Calculated properties

MACE-MPA-0 (machine-learned potential) predicts that CaMgPb2P4 in #39 has a volume of 29 Å³ per atom.
PBEsol predicts that BiInSb2Te6 in C2 (C2 order with 58% unlike pairs) has a calculated band gap of 0.0 eV.